Calculated properties

At the r²SCAN level, Ga3Al2P4Sb [#160] (remark: without LO-TO splitting) shows a highest zone-center phonon of 449 cm⁻¹.
At the SevenNet-0 (machine-learned potential) level, WCo2 [Fd-3m] (remark: without LO-TO splitting) shows a highest zone-center phonon of 402 cm⁻¹.
According to HSE06, HfRuCoZn [#216] (remark: without LO-TO splitting) has a highest zone-center phonon of 202 cm⁻¹.
According to PBEsol, Hf3TiP4 [P3m1] (at 7.5 GPa) (remark: without LO-TO splitting) has a highest zone-center phonon of 432 cm⁻¹.
According to r2SCAN+D3(BJ)-ATM, CsK4CuO2Se [P4/mmm] (-0.75% uniaxial strain along [001]) (remark: without LO-TO splitting) has a highest zone-center phonon of 650 cm⁻¹.
According to PBEsol, MgInAl [#74] (remark: without LO-TO splitting) has a highest zone-center phonon of 392 cm⁻¹.
According to PBEsol, NiMoF6 [#148] (remark: without LO-TO splitting) has a highest zone-center phonon of 561 cm⁻¹.
At the rVV10 level, ZrVI6 [#162] (remark: not the ground state; without LO-TO splitting) shows a highest zone-center phonon of 204 cm⁻¹.